| Compound | Space group | Case | Theory | Result |
|---|---|---|---|---|
| PtTe | R$\bar{3}$m | freestanding sheet, 1 layer | r²SCAN+D3(BJ) | average nearest-neighbor distance 2.597 Å; geometric thickness (center to center of the outermost atoms) 4.013 Å; lattice parameter a 3.937 Å |
| TiCoNi$_{2}$Si$_{2}$ | Pmc2$_{1}$ | (010) surface plane, 6.8 Å film | LDA | average nearest-neighbor distance 2.291 Å; slab thickness between the outermost nuclei 5.585 Å; shortest interatomic distance d$_{min}$ 2.160 Å |